DFT results

Within DFT-r2SCAN, rhombohedral CdTiBr6 [No. 148] is found to have an enthalpy of formation of -1.30 eV/atom.
tetragonal In4AsPSb2 [No. 82] was studied in vdW-DF2, where its enthalpy of formation equals -0.16 eV/atom.
Cu3NbSeTe3 [R3m] was studied in MS2, where its enthalpy of formation equals -0.32 eV/atom.
NaLi2Zr3Rh3Sn3 [Imm2] was studied in LAK (remark: doubtful: it includes the strain energy of another functional's geometry), where its enthalpy of formation equals -0.66 eV/atom.